* Al4Co4SiGe (C2/m): r2SCAN mean bond length at the Si site for 6-fold coordination 2.339 Å, mean bond length at the Ge site for 6-fold coordination 2.372 Å
* Mg2SnSiO6 (C2/m): PBEsol mean bond length at the Si site for 6-fold coordination 1.845 Å, mean bond length at the Sn site for 6-fold coordination 2.061 Å
* HfSi2Ge3N8 (C2/m): r2SCAN mean bond length at the Si site for 6-fold coordination 1.937 Å, mean bond length at the Hf site for 6-fold coordination 2.101 Å